1. SiO2/Si(110) stack, O atom (bonded to 1 B at 1.35 Å and 1 Si at 1.60 Å with an angle of 151°; bonded to the added B; 4.2 Å into the amorphous SiO2 from the interface) at a Si dangling bond (backed by three O) with B in place of the Si (charge 0; 4.1 Å into the amorphous SiO2 from the interface) in a stack: r2SCAN ΔSCF on HSE06 geometries (remark: atoms' shifts narrowly missed their lab check; one small model of the interface) O 1s binding energy shift relative to the average inside the defect-free amorphous SiO2 0.02 eV